{"compound": "amorphous indium gallium oxide with an atomic In:Ga ratio of 1:5", "system": "Ga atom (bonded to 4 O; 3.14 Å from the defect) at an O vacancy with one H 4.1 Å away (charge +1; as H on metal; the missing O was bonded to 3 Ga; the metals nearest to the vacant site are Ga at 2.2 Å, Ga at 2.6 Å, Ga at 2.9 Å, Ga at 3.1 Å and Ga at 3.1 Å)", "method": "r2SCAN meta-GGA", "remark": "such values missed their lab check; a learned potential made the glass", "⁷¹Ga quadrupolar coupling constant C_Q [MHz]": 19.0, "EFG asymmetry parameter η": 0.35}
{"compound": "amorphous multicomponent oxide with In, Ga and Zn cations in a mole ratio of 3:2:1", "system": "O atom (bonded to 2 In and 1 Ga; 2.90 Å from the defect) at an O vacancy holding two H (charge 0; as two H on metals; the missing O was bonded to 1 In and 2 Ga; nearest metals Ga at 2.1 Å, In at 2.1 Å, Ga at 2.4 Å, Ga at 3.2 Å and In at 3.7 Å)", "method": "r2SCAN meta-GGA", "remark": "such values missed their lab check; a learned potential made the glass", "¹⁷O C_Q [MHz]": 3.88, "EFG asymmetry parameter η": 0.74}
{"compound": "4H-carborundum", "system": "B_Si–B_C pair, 4H polytype, charge 0, Cs symmetry", "method": "HSE06 at r²SCAN's lattice", "⟨d(B–C)⟩ over 3 C neighbours of the defect B closest to C [Å]": 1.638, "⟨d(B–Si)⟩ over 3 Si neighbours of the defect B closest to Si [Å]": 1.927}
{"compound": "Ru(acac)3 adsorbed on hydroxylated anatase TiO2(001), with 4.7 terminal OH per nm²", "system": "coverage 0.39 per nm², intact", "method": "HSE06-D3//r²SCAN+rVV10", "remark": "not checked against measurements; the gap nearly closes, so it's sensitive to the cell and method; the real surface's reconstruction is left out", "binding energy to the surface (negative if bound) [eV]": -1.57}
{"compound": "Nb substituting for Mo next to Cl substituting for S in free-standing single-layer 2H-MoS2", "method": "HSE06 hybrid DFT", "remark": "a lower bound, as the guest's own compounds aren't counted; not checked against measurements", "defect formation energy (DFE) for charge state 0 (Mo-rich, Nb source: bcc Nb, Cl source: Cl2 gas) [eV]": -2.36, "defect formation energy (DFE) for charge state 0 (S-rich, Nb source: bcc Nb, Cl source: Cl2 gas) [eV]": -3.82}
{"compound": "HfZrO4", "space_group": "Pc", "system": "Ta on Hf's site next to a vacancy of Hf, polar orthorhombic phase, Hf and Zr in alternate (001) planes, charge -3", "method": "r2SCAN meta-GGA", "remark": "such values missed their lab check", "ΔE_B(O 1s) w.r.t. perfect bulk (initial-state approx., 1 atom, 3.1 Å from defect center) [eV]": -1.08, "ΔE_B(O 1s) w.r.t. perfect bulk (initial-state approx., 1 atom, 3.2 Å from defect center) [eV]": -0.87, "ΔE_B(O 1s) w.r.t. perfect bulk (initial-state approx., 1 atom, 3.3 Å from defect center) [eV]": -0.90, "ΔE_B(O 1s) w.r.t. perfect bulk (initial-state approx., 1 atom, 3.4 Å from defect center) [eV]": -0.33, "initial-state ΔE_B(O 1s), defective minus perfect crystal, for a single atom 3.8 Å from the defect centre (lower signed value of 2 site types there) [eV]": -1.07, "initial-state O 1s core-level shift (CLS, binding-energy scale) from pristine bulk for one atom in the shell 3.8 Å from the defect center, higher in value of the shell's 2 site classes [eV]": -0.12}
{"compound": "cadmium(II) telluride", "space_group": "No. 216", "system": "interstitial Cu at the Cd core of the Frank partial of interstitial type, Burgers vector 1/3⟨111⟩, line along ⟨110⟩, fault plane (111), lowest core structure found, one defect per 18.5 Å of line", "method": "r2SCAN meta-GGA", "d_NN(Cu), bulk, q = +1 [Å]": 2.64, "Löwdin atomic charge on Cu in the bulk (q = +1) [e]": 0.50}
{"compound": "CH2 at Ni-terminated Ni2Si(100) (δ phase, b < a < c axis convention) precovered by 7.6 CH3 per nm²", "system": "1.05 nm² cell", "method": "RPBE//rev-vdW-DF2", "remark": "the same calculation in rev-vdW-DF2 missed its lab check on clean surfaces; the search may have missed a lower arrangement of the layer", "ΔE_f [CH4(g)/H2(g) reference] [eV]": 2.57, "ΔΔE_ads vs. clean surface (positive = weaker binding) [eV]": 1.18}
{"compound": "interstitial In atom in the vicinity of the a-HfO2/a-In3GaZn2O8 interface", "system": "0.5 Å into the amorphous HfO2 from interface 1, bonded to 5 O at charge +3, bonded to 5 O + 1 Zn at charge +1", "method": "HISS", "remark": "one site in one model; shallow levels aren't counted; includes a wider rearrangement of the stack; the defect moves or rebonds away from this site", "q(E_F = E_VBM), a-In3GaZn2O8 [e]": 3, "equilibrium charge state at E_F = E_C in a-In3GaZn2O8 [e]": 1}
{"compound": "monoclinic HfO2(001) after fluorination, with 7.6 F atoms/nm² in bridge sites", "system": "surface Hf atom (bonded to 4 O and 2 F, and to Cl of the adsorbate; 1.0 Å below the adsorbate-free surface's top heavy atom) beside intact adsorbed TiCl4, coverage 0.95 per nm²", "method": "HSE06 ΔSCF on r²SCAN+rVV10 geometries", "remark": "its lab check passed, but had no case like this; one of several forms of this termination; the surface is metastable, as it has a lower form; its calibration, in a metal, may not carry over; less sure for a transition metal in a compound", "Hf 4f7/2 BE (vs. E_vac of the adsorbate-free surface, one-point calibration to experiment) [eV]": 22.66}
{"compound": "the aqueous cleavage of the Si-O bond of Si(OH)3-OSiH3 (a cluster model of SiO2) by H3PO4", "system": "3 further explicit waters, etchant at 1 mol/L, associative path", "method": "r²SCAN-D4/SMD//B3LYP-D4", "remark": "this method missed its lab check", "Gibbs free energy of the reactant complex relative to the separated reactants at 25 °C [kJ/mol]": 4.8}
{"compound": "gaseous TiOBr2", "system": "name: dibromooxotitanium", "method": "binary-encounter-Bethe (BEB) theory on G0W0 levels//ωB97X-D3(BJ)", "remark": "not checked against measurements", "peak electron-impact total ionization cross section (TICS) [Å²]": 13.1, "electron energy at the ionization cross section maximum [eV]": 68}
{"compound": "Co(CO)3(NO)* → Co(CO)3* + NO* on Si-terminated CoSi2(111) with 2.7 N(CH3)2 nm⁻² preadsorbed", "system": "1.12 nm² cell", "method": "harmonic transition-state theory on rev-vdW-DF2", "remark": "this method missed its lab check on clean surfaces' barriers; any barrier to entering the layer is left out; DFT didn't follow the whole path; may be too fast, as any rise to the separated fragments isn't counted", "log10 of the reactive sticking probability at 300 °C, assuming no blocking by the layer": -2.6}
{"compound": "gallium dangling bond back-bonded to three nitrogen atoms near the interface of SiO2 on polar Al0.25Ga0.75N faces", "system": "0.6 Å into the Al0.25Ga0.75N from interface 1, the metal face, (0001), of Al0.25Ga0.75N against SiO2, total charge 0, reaction: among the atoms of Ga-H + HF, a step that breaks Ga-H and F-H and forms Al-F and H-H", "method": "RPBE", "remark": "one path at one site in one model; an end point may not be fully relaxed; the path dips below its start; not checked against measurements", "energy of the final state relative to the initial state [eV]": -0.68}
{"compound": "fivefold site of GaF3(01-12)", "system": "ligand transfer F* + B(CH3)3 → CH3* + BF(CH3)2, which hands CH3 to a top Ga atom (originally bonded to 5 F), 2.01 nm² cell", "method": "RPBE//r²SCAN+rVV10", "remark": "r2SCAN+rVV10 missed its lab check on barriers; a lower path may exist", "intrinsic activation energy (relative to the adsorbed reactant) [eV]": 0.40, "transition state energy with respect to the separated reactants [eV]": 0.67, "reverse activation barrier relative to the adsorbed products [eV]": 0.86}
{"compound": "a-SiO2 surface with 4.1 Si-CH3 moieties per nm²", "system": "one impact of a neutral 25 eV Ar atom, incident along the normal, on a line that passes 0.98 Å from H 1.2 Å above the top and 1.54 Å from H 1.4 Å above the top, slab at 0 K, depths below the host's highest atom, negative above it", "method": "r²SCAN molecular dynamics", "remark": "the total energy wasn't well conserved; one trajectory, not a mean; a learned potential made the glass", "kinetic energy of the projectile at t = 1.2 fs [eV]": 25.00, "kinetic energy of the projectile at t = 7.1 fs [eV]": 24.78, "kinetic energy of the projectile at t = 13.1 fs [eV]": 23.31, "kinetic energy of the projectile at t = 19.4 fs [eV]": 19.35, "kinetic energy of the projectile at t = 26.3 fs [eV]": 14.64, "kinetic energy of the projectile at t = 34.9 fs [eV]": 10.04}
{"compound": "Ge4Se3S", "space_group": "No. 2", "system": "Sn_Se, an ordered alloy, on the 2i site with 3 Ge neighbours at a mean 2.57 Å", "method": "r²SCAN+rVV10 with HSE06 band edges", "remark": "a charge may not be stable; a lower state may be missing", "charge-state transition level (0/-) referenced to the VBM [eV]": 0.75, "charge-state transition level (0/-) under the CBM [eV]": 0.71, "charge-state transition level (-/2-) referenced to the VBM [eV]": 0.87, "charge-state transition level (-/2-) under the CBM [eV]": 0.59}
{"compound": "α-AlF3(01-12) plus one AlF3 unit", "system": "ligand transfer F* + CCl4 → Cl* + CFCl3, which hands Cl to the added Al atom (originally bonded to 5 F), 1.92 nm² cell", "method": "ωB97M-V//r²SCAN+rVV10", "remark": "r2SCAN+rVV10 missed its lab check on barriers; a higher saddle may lie on the way; includes a rearrangement after desorption; the barrier may be largely the molecule's release from another site", "E_a,overall (largest rise from any state to a later one, incl. desorption) [eV]": 1.49}
{"compound": "N on Si's site near the interface of SiO2 on Si(001)", "system": "1.5 Å into the Si from interface 2, at a site bonded to 2 O + 2 Si, Fermi level at the VBM of Si, against N2 molecules and Si", "method": "r2SCAN meta-GGA", "remark": "one site in one model; a nearby site is lower; a lower state of another sort isn't counted; not checked against measurements", "E_form(q = -3) [eV]": 6.92}
{"compound": "WF6(g) + 3/2 CH3OH(g) → W(s) + 3/2 CO(g) + 6 HF(g)", "method": "r²SCAN+rVV10//rev-vdW-DF2", "remark": "this method missed its lab check, putting depositions too far uphill", "reaction energy (electronic) [eV]": 5.62, "free energy of reaction, ΔG_r, at 200 °C and a partial pressure of 1 bar for each gas [eV]": 1.97, "free energy of reaction, ΔG_r, at 300 °C and a partial pressure of 1 bar for each gas [eV]": 1.28, "free energy of reaction, ΔG_r, at 400 °C and a partial pressure of 1 bar for each gas [eV]": 0.58}
{"compound": "C54-TiSi2(001), restructured from the clean surface, after adsorbing 7.7 O per nm²", "system": "1.57 nm² cell", "method": "r²SCAN+rVV10", "remark": "a rebuilt layer, which a real surface needn't reach; from a provisional projection", "mean ICOHP of the O–Ti bonds of added O with 1 Si and 1 Ti neighbors [eV]": -4.58, "⟨ICOBI⟩_O–Ti bond order for added O with 1 Si and 1 Ti neighbours": 0.72, "mean O-Si ICOHP for added O bonded to 1 Si and 1 Ti [eV]": -9.76, "mean O–Si ICOBI bond order of added O atoms bonded to 1 Si and 1 Ti": 0.86}
{"compound": "Ge (Fd-3m) with Mg on 0.781% of the Ge sites (3.4×10²⁰ cm⁻³)", "system": "periodic array of neutral dopants, at the undoped r2SCAN lattice, no spin-orbit coupling, conduction band edge taken at L", "method": "r2SCAN meta-GGA", "remark": "not checked against measurements; the band is ill-defined at some k-points", "distance of E_F below the VB edge [eV]": 0.254, "depth of the Fermi level below the CBM [eV]": 0.602}
{"compound": "4H-SiC(1-100)/SiO2 interface structure", "system": "C atom (bonded to 1 C at 1.55 Å and 3 Si at 1.93 to 1.96 Å; bonded to the added C; 1.1 Å into the 4H-SiC from the interface) at interstitial C (charge 0; 0.9 Å into the 4H-SiC from the interface) in a stack", "method": "r²SCAN ΔSCF on HSE06 geometries", "remark": "atoms' shifts narrowly missed their lab check; one small model of the interface; includes a wider rearrangement of the stack; atoms move off their sites", "ΔE_B(C 1s) relative to the same atom in the defect-free system [eV]": 0.88}
{"compound": "bare Cu(111)", "system": "surface Cu atom (bonded to H and 9 Cu; 0.1 Å below the adsorbate-free surface's top heavy atom; one of 2 alike) beside the adsorbed product of the step SiH3(NiPr2) → SiH3* + NiPr2*, coverage 1.14 per nm²", "method": "PBEsol ΔSCF on r²SCAN+rVV10 geometries", "remark": "its lab check passed, but had no case like this; the product may have lower forms", "E_B(Cu 2p3/2) (E_F = 0, calibrated to one experimental line) [eV]": 932.67, "Cu 2p3/2 binding energy shift relative to the substrate peak [eV]": -0.14}
{"compound": "a single Bi adatom at a close-packed step of V(110)", "method": "transition-state theory on r²SCAN+rVV10 with PBEsol's prefactor", "remark": "this method missed its lab check on barriers; the search for paths was incomplete; the adatom is metastable, as it's lower once it enters or rearranges the surface", "hop frequency per pathway on the terrace at 25 °C [s⁻¹]": 5.3e+07, "hop frequency per pathway on the terrace at 100 °C [s⁻¹]": 3.8e+08, "hop frequency per pathway on the terrace at 250 °C [s⁻¹]": 3.5e+09, "hop frequency per pathway on the terrace at 400 °C [s⁻¹]": 1.2e+10}
{"compound": "phosphorus-doped TiO2 (anatase) with titanium vacancies (Ti sites per 12 f.u.: 4 substituted, 1 empty)", "system": "lowest arrangement found, stress-free, space group P1, the ideal anatase cell's axes a ≤ b", "method": "r²SCAN+rVV10", "remark": "this method missed its lab check; the anatase cell is partly reconstructed", "soft-mode frequency along the a axis [cm⁻¹]": 344, "soft-mode frequency ω_s in the b direction [cm⁻¹]": 326, "soft-mode frequency along the c axis [cm⁻¹]": 344, "relative weight of the soft mode in the phonon part of the permittivity (E ∥ a)": 0.08, "fraction of the b-axis ionic permittivity due to the soft mode": 0.12, "c-axis soft-mode contribution normalized to the c-axis ionic dielectric constant": 0.11}
{"compound": "Al2O3 on the cation-terminated (001) face of In0.5Ga0.5As", "system": "In atom (bonded to 2 O at 2.14 to 2.21 Å and 2 As at 2.57 to 2.61 Å; 3.1 Å from the defect's centre; 0.6 Å into the In0.5Ga0.5As from the interface) at an O vacancy (charge 0; at the interface) in a stack", "method": "HSE06 ΔSCF", "remark": "atoms' shifts narrowly missed their lab check; one small model of the interface; the alloy is an ordered stand-in; includes a wider rearrangement of the stack; its carriers may lie in a trap of the stack's own; atoms move off their sites", "ΔE_B(In 3d) relative to the same atom in the defect-free system [eV]": 0.23}
{"compound": "bare Ge(100), with buckled dimers (p(2×2))", "system": "C atom (bonded to 3 H and C; one of 3 alike) of intact adsorbed dicobalt hexacarbonyl tert-butylacetylene, coverage 0.78 per nm²", "method": "HSE06 ΔSCF on r²SCAN+rVV10 geometries", "remark": "not checked against measurements; partly dissociated, with a bond stretched by over 18%", "core-level C 1s binding-energy shift (relative to C bonded to 3 H and C in gaseous CCTBA) [eV]": -1.58}
{"compound": "TiAlN2", "space_group": "I41/amd", "system": "Bi on Al's site, an ordered alloy", "method": "optB86b-vdW on r²SCAN geometries", "remark": "not checked against measurements", "dissolution energy of Bi with elemental bulk Bi and Al as reference states [eV]": 8.60}
{"compound": "MoN", "space_group": "Pnma", "system": "P trapped at a vacancy of Mo", "method": "PBEsol on rescaled r²SCAN geometries", "remark": "not checked against measurements; the small cell strains the interstitial, raising its energy", "base-10 logarithm of the number of vacancies per host atom needed to bind half of the phosphorus atoms at 100 °C": -33.2, "base-10 logarithm of the number of vacancies per host atom needed to bind half of the phosphorus atoms at 400 °C": -18.5, "base-10 logarithm of the number of vacancies per host atom needed to bind half of the phosphorus atoms at 800 °C": -11.7}
{"compound": "gaseous AlH2(NHMe)", "system": "name: dihydrido(methylamido)aluminium", "method": "binary-encounter-Bethe (BEB) theory on G0W0 levels//ωB97X-D3(BJ)", "remark": "this method missed its lab check", "peak electron-impact total ionization cross section (TICS) [Å²]": 9.63}
{"compound": "amorphous indium gallium oxide with an atomic In:Ga ratio of 1:2", "system": "O atom (bonded to 3 In and 1 Ga at 1.87 to 2.47 Å), defect-free, quenched sample 5", "method": "LAK on r²SCAN geometries", "remark": "such values missed their lab check; a learned potential made the glass", "¹⁷O C_Q [MHz]": 2.27}